Simulation summary

- ligand redistribution InF3(g) + Al(CH3)3(g) → In(CH3)F2(g) + Al(CH3)2F(g): PW6B95-D3(BJ)//ωB97X-D3(BJ) (remark: not checked against measurements) enthalpy of reaction at 298 K -170.9 kJ mol⁻¹
- the gas-phase reaction Co(EtCp)2 → Co + [CH3][CH2][C]1[CH][CH][CH][CH]1[CH]1[CH][CH][CH][C]1[CH2][CH3]: RPBE//PBE0-D3(BJ) (remark: not checked against measurements; a ground state's spin is unsure) reaction enthalpy at 298 K 430.1 kJ mol⁻¹
- gas-phase SiH2Cl2 activation by CuI through oxidative addition to yield Cu(SiH2Cl)ClI: PW6B95-D3(BJ)//ωB97X-D3(BJ) (remark: the same calculation in ωB97M-V missed its lab check on transition metals' reaction enthalpies; a species has a lower, rearranged form; a species is a high-lying triplet, not what would really form) enthalpy of reaction at 298 K 186.3 kJ mol⁻¹
- the gas-phase protolysis Pt(CH3)3Cp + HCl → Pt(CH3)2CpCl + CH4: r²SCAN-D4//ωB97X-D3(BJ) (remark: the same calculation in ωB97M-V missed its lab check on transition metals' reaction enthalpies) enthalpy of reaction at 298 K -75.8 kJ mol⁻¹
- gas-phase reaction Al(iPr-amd)I2 → Al(CH3CH(CH3)NC(CH3)NCHCH3)I2 + CH3, iPr-amd: N,N'-diisopropylacetamidinate: ωB97M-V//PBE0-D3(BJ) (remark: not checked against measurements) reaction enthalpy at 298 K 331.9 kJ mol⁻¹
- gas-phase reaction Al(CH3O)(CH3)2 → Al(CH3O)(CH3) + CH3: rev-vdW-DF2//PBE0-D3(BJ) (remark: not checked against measurements) reaction enthalpy at 298 K 326.5 kJ mol⁻¹
- gas-phase abstraction Ir(EtCp)(chd) + H → Ir(cyclo[C(CH2CH2)CHCHCHCH])(chd) + H2, chd: 1,3-cyclohexadiene: PW6B95-D3(BJ)//ωB97X-D3(BJ) (remark: the same calculation in ωB97M-V missed its lab check on transition metals' reaction enthalpies) enthalpy of reaction at 298 K -10.9 kJ mol⁻¹
- the gas-phase abstraction InF3 + H → InF2 + HF: PBE0-D3(BJ)//ωB97X-D3(BJ) enthalpy of reaction at 298 K -143.3 kJ mol⁻¹
- the gas-phase reaction Al(CH3CH(CH2)CH3)2(Me-amd) → Al(CH3NC(CH2)NCH3)(CH3CH(CH2)CH3) + CH3CH(CH3)CH3, Me-amd: N,N'-dimethylacetamidinate: PBE0-D3(BJ) (remark: not checked against measurements) reaction enthalpy at 298 K 133.7 kJ mol⁻¹, ΔrS at 298 K, 1 bar 151 J/(mol K)
- gas-phase reaction SiH3(vinyl) → SiH4 + C2H2: ωB97M-V//PBE0-D3(BJ) (remark: not checked against measurements) reaction enthalpy at 298 K 173.8 kJ mol⁻¹, ΔG (298 K, 1 bar) 139 kJ mol⁻¹, ΔG (500 K, 1 bar) 114 kJ mol⁻¹, ΔG (700 K, 1 bar) 89 kJ mol⁻¹
- gas-phase reaction InCl2(O2CH) → InHCl2 + CO2: CCSD(T)//PBE0-D3(BJ) (remark: not checked against measurements) reaction enthalpy at 298 K 72.0 kJ mol⁻¹
- gas-phase reaction Ga(dmap) + H2O → Ga(OH) + Hdmap, dmap: 1-dimethylamino-2-propoxo: r²SCAN-D4//PBE0-D3(BJ) (remark: not checked against measurements) reaction enthalpy at 298 K 34.9 kJ mol⁻¹